formula; symmetry; theory; result
orthorhombic TiCuZnSn; Pmmm, orthorhombic; DFT-r2SCAN; "Ti 3d PDOS at EF (states/eV/Ti atom) 1.16; Cu 3d PDOS at EF (states/eV/Cu atom) 0.086; Zn 3d PDOS at EF (states/eV/Zn atom) 0.010; Sn 5s PDOS at EF (states/eV/Sn atom) 0.003; Sn 5p PDOS at EF (states/eV/Sn atom) 0.10"
rhombohedral Ba8Rh3Pt; R-3m, rhombohedral; r²SCAN+rVV10; "G 6.6 GPa; elastic modulus (E) 17.0 GPa; Poisson's ratio σ 0.28; ρ_calc 5.35 g/cc; K 10.1 GPa; AU 2.3"
AgGe2AsSe6; C2/c; r²SCAN+rVV10; "electron DOS mass mde 1.1 m_0; effective density of states for electrons at T = 300 K 3e+19 cm⁻³; energy separation between the two lowest conduction bands 0.10 eV; effective mass of holes 0.88 m_0; m*_DOS,h 2.3 m_0; VB effective density of states at 300 K 8.9e+19 cm⁻³"
hexagonal CsCeSe2; P63/mmc, hexagonal; r²SCAN+rVV10; calculated smallest direct gap 0.97 eV